First-principles data

We ran r²SCAN on r²SCAN+rVV10 geometries on a surface Mo atom (bonded to 2 O and 10 Mo, and to C of the adsorbate; 1.1 Å below the adsorbate-free surface's top heavy atom) beside reacted AlMe3 (split into C2H6Al (on O) and CH3 (on Mo)) on Mo(110) surface with a 1/2 ML (2×1) oxygen overlayer in threefold sites (coverage = 0.89/nm2) (remark: other products may be lower) and found that its Bader charge of Mo (ground state) is 0.70 e and its Bader charge of Mo (with the core hole, counting its charge) is 0.24 e.